We ran DD-PBE0 on HSE06 geometries on C on O's site next to Ta on Hf's site in monoclinic HfO2 (P21/c) (charge 0, spin 1/2, on the O site with 4 Hf at a mean 2.20 Å, about C1 symmetry, nucleus: Hf with 6 O at 2.03 to 2.25 Å and 1 C at 2.34 Å, 2.34 Å from the atom with the most spin) (remark: hardly checked against measurements for such a metal; this charge is never the stable one; the isotropic part lacks core polarization) and found that its Hf-177 isotropic HFCC is 85.8 MHz and its dipolar ¹⁷⁷Hf hyperfine coupling constant T (A∥ = a_iso + 2T) is 13.3 MHz.